{"formula": "HfZnGeSi", "sg": "No. 129", "xc": "r2SCAN", "E_form [eV/atom]": -0.37}
{"formula": "YBeSi₃", "sg": "No. 107", "xc": "r2SCAN", "theoretical density [g/cm³]": 3.71, "E_coh per atom [eV/atom]": 4.52, "density of states at the Fermi energy [per eV per atom]": 0.351}
{"formula": "Ca2AlTaO6", "sg": "R-3", "xc": "r2SCAN", "theoretical density [g/cm³]": 5.74, "decomposition energy ΔE_d (compound minus competing phases) [meV atom⁻¹]": 10, "E_coh per atom [eV/atom]": 6.63}
{"formula": "SnS2O6F2", "sg": "P21/c", "xc": "r²SCAN, of the electrons alone, at long wavelengths", "linear birefringence": 0.067, "refr. index": 1.661}
{"formula": "Pb₃Sb₂Se₅Br₂", "sg": "No. 164", "xc": "HSE06+D3", "computed smallest direct gap [eV]": 0.87, "theoretical density [g/cm³]": 6.95, "decomposition energy ΔE_d (compound minus competing phases) [meV atom⁻¹]": 46}
{"formula": "YTe", "sg": "P63/mmc", "xc": "r²SCAN+rVV10", "theoretical density [g/cm³]": 6.13, "decomposition energy ΔE_d (compound minus competing phases) [meV atom⁻¹]": 19, "E_coh per atom [eV/atom]": 4.98, "density of states at the Fermi energy [per eV per atom]": 0.63}
{"formula": "Sr₂(O₂)F₂", "sg": "No. 12", "xc": "r2SCAN", "computed Kane energy E_P of the lowest direct interband transition [eV]": 0.14}
{"formula": "ThZnPN", "sg": "P4/nmm", "xc": "r2SCAN", "total magnetic moment per atom [Bohr magnetons per atom]": 0.00}